compound	space group	system	method	remark	ΔV/V [%]
hexagonal B3Ru2	P63/mmc	under 5 GPa	r2SCAN meta-GGA	-	-1.551
tetragonal CoIn2Sc3	P4/mmm	under 10 GPa	DFT (PBEsol)	-	-9.008
tetragonal AuNi2Pd9	P4/mmm	under 3 GPa	DFT (PBEsol)	-	-1.422
CaInSn	P63/mmc	at 0.5 GPa	r2SCAN meta-GGA	-	-1.170
GaBNSb	P3m1	at 1.5 GPa	r2SCAN+rVV10	-	-1.949
trigonal Al2CNTi4	P-31m	under 20 GPa	r2SCAN meta-GGA	-	-9.816
monoclinic C5H4N2O2	P21/m	under 1 GPa	r2SCAN+D3(BJ)	doubtful: two programs disagree under rVV10	-5.397
hexagonal TeZn	P6422	under 2 GPa	HSE06 hybrid DFT	-	-3.450